Within PET-OMAD-S (machine-learned potential), rhombohedral HfLi₂O₆W (R3̄, no. 148) is found to have an elastic constant C44 of 97.40 GPa, a Poisson's ratio (Hill average) of 0.242, a longitudinal speed of sound in a polycrystal of 5.843 km/s, a transverse speed of sound in a polycrystal of 3.406 km/s and an elastic Debye temperature of 510.6 K.

cubic CHf₃MoN₃ (Pm3̄m, no. 221) was studied in DFT (PBEsol), where its elastic constant C44 equals 132.4 GPa, its largest spin moment on one atom equals 0.555 μB, its Poisson's ratio (Hill average) equals 0.258, its longitudinal speed of sound in a polycrystal equals 6.314 km/s, its transverse speed of sound in a polycrystal equals 3.607 km/s and its elastic Debye temperature equals 532.4 K.

tetragonal LaMg₂Zn₂ (I4/mmm, no. 139) was studied in PET-MAD-S 1.6 (machine-learned potential) (remark: doubtful: the cell is unstable against strain in DFT), where its elastic constant C44 equals 33.94 GPa and its Poisson's ratio (Hill average) equals 0.356.

Within SevenNet-0 (machine-learned potential), hexagonal GaO₂SZr₄ (P6̄m2, no. 187) is found to have an elastic constant C44 of 27.03 GPa, a Poisson's ratio (Hill average) of 0.407, a longitudinal speed of sound in a polycrystal of 5.264 km/s, a transverse speed of sound in a polycrystal of 2.088 km/s and an elastic Debye temperature of 279.8 K.

Within hybrid DFT (HSE06), hexagonal AsCa₂Cu₂Sb (P6̄m2, no. 187) is found to have an elastic constant C44 of 32.92 GPa, a Poisson's ratio (Hill average) of 0.220, a longitudinal speed of sound in a polycrystal of 4.727 km/s, a transverse speed of sound in a polycrystal of 2.831 km/s and an elastic Debye temperature of 333.1 K.

tetragonal Hf₂LaNi (P4/mmm, no. 123) was studied in PET-OMat-S (machine-learned potential), where its elastic constant C44 equals 28.91 GPa, its Poisson's ratio (Hill average) equals 0.315, its longitudinal speed of sound in a polycrystal equals 3.299 km/s, its transverse speed of sound in a polycrystal equals 1.714 km/s and its elastic Debye temperature equals 205.4 K.

tetragonal FeRuSc₂ (P4/mmm, no. 123) was studied in PET-OMat-S (machine-learned potential), where its elastic constant C44 equals 36.84 GPa, its Poisson's ratio (Hill average) equals 0.246, its longitudinal speed of sound in a polycrystal equals 4.270 km/s, its transverse speed of sound in a polycrystal equals 2.479 km/s and its elastic Debye temperature equals 323.7 K.

tetragonal Cu₆MoZn (P4/mmm, no. 123) was studied in MACE-MPA-0 (machine-learned potential), where its elastic constant C44 equals 82.35 GPa, its Poisson's ratio (Hill average) equals 0.360, its longitudinal speed of sound in a polycrystal equals 4.739 km/s, its transverse speed of sound in a polycrystal equals 2.218 km/s and its elastic Debye temperature equals 317.3 K.

trigonal B₅InP₃Sb₃ (P3m1, no. 156) was studied in MACE-MPA-0 (machine-learned potential), where its elastic constant C44 equals 8.44 GPa and its Poisson's ratio (Hill average) equals 0.337.

Hg2Zn3S3Te2 (R3m) was studied in PET-OMAD-S (machine-learned potential), where its elastic constant C44 equals 17.23 GPa, its Poisson's ratio (Hill average) equals 0.342, its longitudinal speed of sound in a polycrystal equals 3.552 km/s, its transverse speed of sound in a polycrystal equals 1.742 km/s and its elastic Debye temperature equals 199.5 K.

Within PET-OMat-S (machine-learned potential), hexagonal GaHf₂N (P6₃/mmc, no. 194) is found to have an elastic constant C44 of 110.7 GPa, a Poisson's ratio (Hill average) of 0.246, a longitudinal speed of sound in a polycrystal of 4.882 km/s, a transverse speed of sound in a polycrystal of 2.835 km/s and an elastic Debye temperature of 374.9 K.

Within MACE-MPA-0 (machine-learned potential), tetragonal Pt₂Ta (I4/mmm, no. 139) is found to have an elastic constant C44 of 92.85 GPa and a Poisson's ratio (Hill average) of 0.373.

Within Stillinger-Weber (force field), trigonal Cd₃HgS₂Te₂ (P3m1, no. 156) is found to have an elastic constant C44 of 23.15 GPa, a Poisson's ratio (Hill average) of 0.290, a longitudinal speed of sound in a polycrystal of 3.612 km/s, a transverse speed of sound in a polycrystal of 1.963 km/s and an elastic Debye temperature of 212.0 K.

Within hybrid DFT (HSE06), cubic Au₃NbSe₄ (P4̄3m, no. 215) is found to have an elastic constant C44 of 14.11 GPa, a Poisson's ratio (Hill average) of 0.268, a longitudinal speed of sound in a polycrystal of 2.767 km/s, a transverse speed of sound in a polycrystal of 1.558 km/s and an elastic Debye temperature of 169.3 K.

Zr4C2SbTe (P-6m2) was studied in PET-OMat-S (machine-learned potential), where its elastic constant C44 equals 98.22 GPa, its Poisson's ratio (Hill average) equals 0.261, its longitudinal speed of sound in a polycrystal equals 5.650 km/s, its transverse speed of sound in a polycrystal equals 3.213 km/s and its elastic Debye temperature equals 404.4 K.

Within MACE-MPA-0 (machine-learned potential), tetragonal CuInS₄Si (I4̄, no. 82) is found to have an elastic constant C44 of 30.96 GPa, a Poisson's ratio (Hill average) of 0.290, a longitudinal speed of sound in a polycrystal of 4.397 km/s, a transverse speed of sound in a polycrystal of 2.390 km/s and an elastic Debye temperature of 282.1 K.